Calculated properties

| crystal | system | functional | transition-state Si–I bond length for the bond being broken [Å] | magnitude of the imaginary vibrational wavenumber at the saddle point, slab kept rigid [cm^-1] | net Bader charge on the adsorbate in the activated complex [e] | zero-point energy contribution to the forward activation barrier [eV] |
|---|---|---|---|---|---|---|
| SiH2I2* → SiH2I* + I* on Ni-precovered, Si-terminated NiSi2(111) (15.6 Ni/nm²) | surface cell area 1.15 nm² | rev-vdW-DF2 | 3.11 | 109 | -0.12 | -0.01 |